Relaxed structures from a DFT study of SiHCl3 adsorbed on Si-terminated tetragonal MoSi2(112) precovered with 8.1 CO per nm²

They can include metastable forms and reference structures, such as a clean host or a free molecule. Learned potentials proposed many of the starting structures, and made any amorphous part.

A slab (C10Cl3HMo24O10Si61), relaxed in rev-vdW-DF2 with the first 48 atoms held:
109
Lattice="12.8556 0 0 -3.222 9.6417 0 0 0 27.5" pbc="T T F"
Si 3.178 3.18 6
Si 9.606 3.18 6
Si -0.039 6.394 6
Si 6.389 6.394 6
Si 3.172 9.608 6
Si 9.6 9.608 6
Si 5.609 2.397 6.673
Si 12.036 2.397 6.673
Si 2.392 5.611 6.673
Si 8.82 5.611 6.673
Si -0.825 8.825 6.673
Si 5.603 8.825 6.673
Mo 1.581 1.583 7.321
Mo 8.009 1.583 7.321
Mo 4.793 4.797 7.321
Mo 11.22 4.797 7.321
Mo 1.576 8.011 7.321
Mo 8.004 8.011 7.321
Si 3.982 0.769 7.968
Si 10.41 0.769 7.968
Si 0.765 3.983 7.968
Si 7.193 3.983 7.968
Si 3.977 7.197 7.968
Si 10.404 7.197 7.968
Si 3.196 3.199 8.641
Si 9.624 3.199 8.641
Si -0.02 6.413 8.641
Si 6.407 6.413 8.641
Si 3.191 9.627 8.641
Si 9.619 9.627 8.641
Mo 5.597 2.385 9.289
Mo 12.024 2.385 9.289
Mo 2.38 5.599 9.289
Mo 8.808 5.599 9.289
Mo -0.836 8.813 9.289
Mo 5.591 8.813 9.289
Si 1.57 1.571 9.937
Si 7.997 1.571 9.937
Si 4.781 4.785 9.937
Si 11.209 4.785 9.937
Si 1.564 7.999 9.937
Si 7.992 7.999 9.937
Si 4 0.787 10.609
Si 10.428 0.787 10.609
Si 0.784 4.001 10.609
Si 7.212 4.001 10.609
Si 3.995 7.215 10.609
Si 10.423 7.215 10.609
Mo 12.854 0 11.291
Mo 3.198 3.202 11.264
Mo 9.598 3.19 11.325
Mo -0.058 6.374 11.261
Mo 6.418 6.411 11.32
Mo 3.19 9.621 11.314
Si 8.891 5.553 11.829
Si -0.745 8.717 11.837
Si 11.975 2.413 11.913
Si 2.329 5.618 11.863
Si 5.578 8.826 11.91
Si 5.561 2.377 11.969
Si 1.602 1.738 12.404
Si 4.844 4.818 12.547
Si 8.078 8.251 12.549
Si 8.033 1.583 12.653
Si -1.605 4.856 12.662
Si 1.403 7.845 12.976
Mo 0.798 3.972 13.209
Mo 10.39 7.218 13.244
Mo 3.945 0.794 13.274
Mo 10.394 0.849 13.301
Mo 7.181 3.987 13.349
Mo 4.026 7.174 13.398
Si -1.894 9.546 13.845
Si 3.149 9.562 13.784
Si 9.619 3.214 13.864
Si 7.946 6.333 13.884
Si -0.214 6.487 14.1
Si -0.21 1.703 14.29
Si 2.943 2.95 14.282
Si 2.605 5.356 14.331
Si 6.266 8.237 14.359
Si 5.49 2.459 14.56
Si 5.592 5.713 14.935
C 3.803 0.113 15.165
C 0.522 5.139 15.19
C 10.096 7.445 15.233
C 10.216 0.926 15.313
C 7.516 3.8 15.326
C 3.565 7.661 15.289
C 6.61 1.128 15.396
C 4.26 3.548 15.434
C 10.617 4.082 15.389
Si -0.372 3.585 15.684
O 1.785 5.524 15.783
O 4.653 4.723 16.008
C 6.339 7.209 16.083
O 10.071 4.827 16.167
O 0.511 9.384 16.262
O 7.12 0.892 16.447
O 9.939 7.653 16.362
O 3.337 7.832 16.414
O 10.13 0.993 16.471
O 7.629 3.716 16.479
O 6.739 7.311 17.195
Cl 1.883 3.161 18.204
H 2.973 5.858 18.324
Cl 0.059 5.941 18.555
Si 1.882 5.089 18.942
Cl 2.153 4.99 20.962

A slab (C10Cl3HMo24O10Si61), relaxed in rev-vdW-DF2 with the first 48 atoms held:
109
Lattice="12.8556 0 0 -3.222 9.6417 0 0 0 27.5" pbc="T T F"
Si 3.178 3.18 6
Si 9.606 3.18 6
Si -0.039 6.394 6
Si 6.389 6.394 6
Si 3.172 9.608 6
Si 9.6 9.608 6
Si 5.609 2.397 6.673
Si 12.036 2.397 6.673
Si 2.392 5.611 6.673
Si 8.82 5.611 6.673
Si -0.825 8.825 6.673
Si 5.603 8.825 6.673
Mo 1.581 1.583 7.321
Mo 8.009 1.583 7.321
Mo 4.793 4.797 7.321
Mo 11.22 4.797 7.321
Mo 1.576 8.011 7.321
Mo 8.004 8.011 7.321
Si 3.982 0.769 7.968
Si 10.41 0.769 7.968
Si 0.765 3.983 7.968
Si 7.193 3.983 7.968
Si 3.977 7.197 7.968
Si 10.404 7.197 7.968
Si 3.196 3.199 8.641
Si 9.624 3.199 8.641
Si -0.02 6.413 8.641
Si 6.407 6.413 8.641
Si 3.191 9.627 8.641
Si 9.619 9.627 8.641
Mo 5.597 2.385 9.289
Mo 12.024 2.385 9.289
Mo 2.38 5.599 9.289
Mo 8.808 5.599 9.289
Mo -0.836 8.813 9.289
Mo 5.591 8.813 9.289
Si 1.57 1.571 9.937
Si 7.997 1.571 9.937
Si 4.781 4.785 9.937
Si 11.209 4.785 9.937
Si 1.564 7.999 9.937
Si 7.992 7.999 9.937
Si 4 0.787 10.609
Si 10.428 0.787 10.609
Si 0.784 4.001 10.609
Si 7.212 4.001 10.609
Si 3.995 7.215 10.609
Si 10.423 7.215 10.609
Mo 12.854 0 11.291
Mo 3.199 3.203 11.265
Mo 9.598 3.19 11.325
Mo -0.058 6.374 11.26
Mo 6.418 6.411 11.321
Mo 3.19 9.62 11.313
Si 8.891 5.553 11.829
Si -0.745 8.717 11.837
Si 11.975 2.414 11.913
Si 2.329 5.618 11.862
Si 5.578 8.827 11.909
Si 5.562 2.377 11.969
Si 1.602 1.738 12.405
Si 4.845 4.817 12.548
Si 8.079 8.252 12.549
Si 8.034 1.583 12.654
Si -1.605 4.856 12.663
Si 1.404 7.845 12.975
Mo 0.798 3.973 13.209
Mo 10.39 7.218 13.244
Mo 3.946 0.794 13.274
Mo 10.395 0.849 13.301
Mo 7.181 3.986 13.349
Mo 4.026 7.175 13.397
Si -1.891 9.546 13.847
Si 3.15 9.564 13.782
Si 9.618 3.213 13.864
Si 7.944 6.333 13.884
Si -0.213 6.487 14.1
Si -0.207 1.703 14.29
Si 2.947 2.953 14.278
Si 2.604 5.359 14.33
Si 6.266 8.238 14.36
Si 5.491 2.459 14.562
Si 5.591 5.715 14.937
C 3.807 0.112 15.165
C 0.523 5.141 15.193
C 10.093 7.444 15.233
C 10.226 0.925 15.314
C 7.516 3.802 15.326
C 3.562 7.664 15.286
C 6.618 1.13 15.394
C 4.26 3.548 15.438
C 10.618 4.081 15.388
Si -0.37 3.586 15.683
O 1.786 5.526 15.784
O 4.652 4.723 16.008
C 6.336 7.212 16.084
O 10.072 4.824 16.167
O 0.518 9.383 16.261
O 7.136 0.895 16.44
O 9.935 7.65 16.362
O 3.332 7.835 16.411
O 10.146 0.992 16.472
O 7.629 3.72 16.48
O 6.732 7.315 17.198
Cl 1.882 3.197 18.208
H 3.036 5.868 18.312
Cl 0.128 6.022 18.572
Si 1.932 5.127 18.942
Cl 2.222 5.027 20.959

A slab (C10Cl3HMo24O10Si61), relaxed in rev-vdW-DF2 with the first 48 atoms held:
109
Lattice="12.8556 0 0 -3.222 9.6417 0 0 0 27.5" pbc="T T F"
Si 3.178 3.18 6
Si 9.606 3.18 6
Si -0.039 6.394 6
Si 6.389 6.394 6
Si 3.172 9.608 6
Si 9.6 9.608 6
Si 5.609 2.397 6.673
Si 12.036 2.397 6.673
Si 2.392 5.611 6.673
Si 8.82 5.611 6.673
Si -0.825 8.825 6.673
Si 5.603 8.825 6.673
Mo 1.581 1.583 7.321
Mo 8.009 1.583 7.321
Mo 4.793 4.797 7.321
Mo 11.22 4.797 7.321
Mo 1.576 8.011 7.321
Mo 8.004 8.011 7.321
Si 3.982 0.769 7.968
Si 10.41 0.769 7.968
Si 0.765 3.983 7.968
Si 7.193 3.983 7.968
Si 3.977 7.197 7.968
Si 10.404 7.197 7.968
Si 3.196 3.199 8.641
Si 9.624 3.199 8.641
Si -0.02 6.413 8.641
Si 6.407 6.413 8.641
Si 3.191 9.627 8.641
Si 9.619 9.627 8.641
Mo 5.597 2.385 9.289
Mo 12.024 2.385 9.289
Mo 2.38 5.599 9.289
Mo 8.808 5.599 9.289
Mo -0.836 8.813 9.289
Mo 5.591 8.813 9.289
Si 1.57 1.571 9.937
Si 7.997 1.571 9.937
Si 4.781 4.785 9.937
Si 11.209 4.785 9.937
Si 1.564 7.999 9.937
Si 7.992 7.999 9.937
Si 4 0.787 10.609
Si 10.428 0.787 10.609
Si 0.784 4.001 10.609
Si 7.212 4.001 10.609
Si 3.995 7.215 10.609
Si 10.423 7.215 10.609
Mo 3.212 3.192 11.273
Mo 9.593 3.17 11.308
Mo -0.064 6.414 11.328
Mo 6.4 6.402 11.325
Mo 3.188 9.598 11.309
Mo 9.605 9.634 11.3
Si 12.015 2.391 11.937
Si 8.883 5.541 11.855
Si 2.395 5.555 11.858
Si 5.546 8.839 11.919
Si 5.593 2.412 11.964
Si -0.876 8.794 12.075
Si 7.99 8.177 12.424
Si 1.634 1.599 12.575
Si 4.817 4.819 12.638
Si 11.223 4.814 12.595
Si 1.531 8.06 12.58
Si 8.025 1.581 12.696
Mo 0.797 4.019 13.138
Mo 4.032 0.832 13.199
Mo 10.406 0.779 13.252
Mo 10.315 7.243 13.275
Mo 7.243 3.996 13.356
Mo 3.971 7.217 13.396
Si 6.352 0.001 13.825
Si 9.729 3.2 13.833
Si 7.829 6.365 13.872
Si 9.612 9.624 13.853
Si -0.27 6.343 14.017
Si 2.995 3.134 14.069
Si 2 5.891 14.341
Si 6.211 8.253 14.367
Si 5.481 2.465 14.604
Si 0.08 2.222 14.707
C 3.487 0.156 15.018
Si 5.476 5.751 14.956
Si -1.203 4.24 15.132
C 10.298 0.917 15.271
C 7.727 3.937 15.313
C 10.22 7.311 15.305
C 3.561 7.778 15.273
C 6.711 1.246 15.448
C 4.218 3.564 15.366
O 4.554 4.745 15.985
C 6.276 7.242 16.092
O -0.024 9.392 16.065
C 1.792 5.618 16.22
C 1.17 2.178 16.269
O 7.322 1.028 16.443
O 10.291 0.991 16.431
O 7.986 3.958 16.448
O 3.337 7.972 16.405
O 10.161 7.364 16.461
O 6.752 7.331 17.178
O 1.538 5.415 17.315
O 1.45 2.135 17.384
Cl 4.695 1.705 18.483
Cl 6.024 4.705 19.144
Si 4.792 3.238 19.837
Cl 2.913 4.005 20.112
H 5.297 2.716 21.121

A slab (C10Cl3HMo24O10Si61), relaxed in rev-vdW-DF2 with the first 48 atoms held:
109
Lattice="12.8556 0 0 -3.222 9.6417 0 0 0 27.5" pbc="T T F"
Si 3.178 3.18 6
Si 9.606 3.18 6
Si -0.039 6.394 6
Si 6.389 6.394 6
Si 3.172 9.608 6
Si 9.6 9.608 6
Si 5.609 2.397 6.673
Si 12.036 2.397 6.673
Si 2.392 5.611 6.673
Si 8.82 5.611 6.673
Si -0.825 8.825 6.673
Si 5.603 8.825 6.673
Mo 1.581 1.583 7.321
Mo 8.009 1.583 7.321
Mo 4.793 4.797 7.321
Mo 11.22 4.797 7.321
Mo 1.576 8.011 7.321
Mo 8.004 8.011 7.321
Si 3.982 0.769 7.968
Si 10.41 0.769 7.968
Si 0.765 3.983 7.968
Si 7.193 3.983 7.968
Si 3.977 7.197 7.968
Si 10.404 7.197 7.968
Si 3.196 3.199 8.641
Si 9.624 3.199 8.641
Si -0.02 6.413 8.641
Si 6.407 6.413 8.641
Si 3.191 9.627 8.641
Si 9.619 9.627 8.641
Mo 5.597 2.385 9.289
Mo 12.024 2.385 9.289
Mo 2.38 5.599 9.289
Mo 8.808 5.599 9.289
Mo -0.836 8.813 9.289
Mo 5.591 8.813 9.289
Si 1.57 1.571 9.937
Si 7.997 1.571 9.937
Si 4.781 4.785 9.937
Si 11.209 4.785 9.937
Si 1.564 7.999 9.937
Si 7.992 7.999 9.937
Si 4 0.787 10.609
Si 10.428 0.787 10.609
Si 0.784 4.001 10.609
Si 7.212 4.001 10.609
Si 3.995 7.215 10.609
Si 10.423 7.215 10.609
Mo 3.2 3.207 11.272
Mo 9.603 3.191 11.338
Mo -0.057 6.381 11.26
Mo 6.416 6.415 11.329
Mo -3.221 9.634 11.279
Mo 3.18 9.611 11.332
Si 8.879 5.553 11.816
Si -0.762 8.743 11.823
Si 11.99 2.389 11.887
Si 2.334 5.599 11.886
Si 5.568 8.832 11.913
Si 5.566 2.393 11.974
Si 1.621 1.706 12.427
Si 8.07 8.282 12.544
Si 4.839 4.829 12.578
Si -1.607 4.854 12.64
Si 8.04 1.599 12.683
Si 1.491 7.947 12.825
Mo 0.769 3.936 13.2
Mo 10.355 7.196 13.202
Mo 3.962 0.826 13.275
Mo 10.391 0.854 13.311
Mo 7.21 3.993 13.37
Mo 3.985 7.175 13.425
Si 7.83 6.369 13.816
Si 3.186 9.615 13.824
Si 9.717 3.251 13.883
Si -0.187 6.738 13.926
Si -1.889 9.477 13.866
Si -0.187 1.614 14.319
Si 2.929 2.974 14.318
Si 2.463 5.379 14.403
Si 6.221 8.259 14.371
Si 5.492 2.502 14.58
C 0.308 5.318 15.001
Si 5.554 5.743 14.979
C 3.82 0.137 15.162
Si -1.014 4.008 15.151
C 10.105 6.977 15.191
C 10.177 0.884 15.318
C 7.728 3.889 15.317
C 3.498 7.656 15.312
C 6.598 1.201 15.478
C 4.247 3.566 15.467
O 1.505 5.539 15.794
O 4.64 4.74 16.044
C -0.192 2.33 16.079
C 6.301 7.256 16.105
O 9.976 6.889 16.341
O 0.53 9.401 16.257
O 3.263 7.834 16.436
O 10.074 0.938 16.476
O 7.09 0.961 16.53
O 7.962 3.881 16.458
O 0.27 2.275 17.169
O 6.736 7.368 17.203
H 1.302 7.165 18.177
Cl -0.819 5.21 18.43
Cl 2.451 4.575 18.85
Si 0.994 5.995 19.016
Cl 0.83 6.572 20.968

A slab (C10Mo24O10Si60), relaxed in rev-vdW-DF2 with the first 48 atoms held:
104
Lattice="12.8556 0 0 -3.222 9.6417 0 0 0 27.5" pbc="T T F"
Si 3.178 3.18 6
Si 9.606 3.18 6
Si -0.039 6.394 6
Si 6.389 6.394 6
Si 3.172 9.608 6
Si 9.6 9.608 6
Si 5.609 2.397 6.673
Si 12.036 2.397 6.673
Si 2.392 5.611 6.673
Si 8.82 5.611 6.673
Si -0.825 8.825 6.673
Si 5.603 8.825 6.673
Mo 1.581 1.583 7.321
Mo 8.009 1.583 7.321
Mo 4.793 4.797 7.321
Mo 11.22 4.797 7.321
Mo 1.576 8.011 7.321
Mo 8.004 8.011 7.321
Si 3.982 0.769 7.968
Si 10.41 0.769 7.968
Si 0.765 3.983 7.968
Si 7.193 3.983 7.968
Si 3.977 7.197 7.968
Si 10.404 7.197 7.968
Si 3.196 3.199 8.641
Si 9.624 3.199 8.641
Si -0.02 6.413 8.641
Si 6.407 6.413 8.641
Si 3.191 9.627 8.641
Si 9.619 9.627 8.641
Mo 5.597 2.385 9.289
Mo 12.024 2.385 9.289
Mo 2.38 5.599 9.289
Mo 8.808 5.599 9.289
Mo -0.836 8.813 9.289
Mo 5.591 8.813 9.289
Si 1.57 1.571 9.937
Si 7.997 1.571 9.937
Si 4.781 4.785 9.937
Si 11.209 4.785 9.937
Si 1.564 7.999 9.937
Si 7.992 7.999 9.937
Si 4 0.787 10.609
Si 10.428 0.787 10.609
Si 0.784 4.001 10.609
Si 7.212 4.001 10.609
Si 3.995 7.215 10.609
Si 10.423 7.215 10.609
Mo -0.001 0.001 11.292
Mo 3.198 3.203 11.266
Mo 9.596 3.189 11.322
Mo -0.057 6.372 11.26
Mo 6.418 6.41 11.32
Mo 3.19 9.62 11.313
Si 8.892 5.553 11.827
Si -0.743 8.717 11.837
Si 11.974 2.418 11.907
Si 2.33 5.617 11.866
Si 5.578 8.827 11.91
Si 5.563 2.377 11.969
Si 1.607 1.737 12.406
Si 4.845 4.818 12.55
Si 8.079 8.252 12.549
Si 8.035 1.584 12.654
Si -1.606 4.856 12.664
Si 1.404 7.843 12.979
Mo 0.795 3.972 13.217
Mo 10.39 7.218 13.241
Mo 3.947 0.794 13.273
Mo 10.396 0.85 13.299
Mo 7.185 3.984 13.348
Mo 4.028 7.173 13.399
Si -1.887 9.543 13.847
Si 3.153 9.561 13.783
Si 9.632 3.22 13.86
Si 7.945 6.331 13.879
Si -0.216 6.483 14.102
Si -0.205 1.701 14.27
Si 2.95 2.957 14.279
Si 2.6 5.365 14.341
Si 6.269 8.237 14.357
Si 5.492 2.458 14.561
Si 5.597 5.712 14.936
C 3.812 0.105 15.161
C 0.522 5.14 15.199
C 10.08 7.443 15.228
C 10.21 0.934 15.309
C 7.529 3.797 15.324
C 3.577 7.654 15.298
C 6.613 1.127 15.397
C 4.264 3.548 15.442
C 10.64 4.068 15.396
Si -0.347 3.572 15.715
O 1.782 5.531 15.791
O 4.662 4.722 16.006
C 6.353 7.207 16.08
O 10.098 4.816 16.172
O 0.523 9.37 16.256
O 7.124 0.892 16.446
O 9.911 7.653 16.355
O 3.357 7.824 16.423
O 10.122 1.004 16.466
O 7.648 3.714 16.477
O 6.769 7.307 17.187
